Compound  Symmetry  Method  Transverse acoustic velocity vT in polycrystalline form [km/s]  Debye temperature derived from elastic moduli [K]
Ti2MnCo6As6  R-3, no. 148  SevenNet-l3i5 (machine-learned potential)  1.667  230.8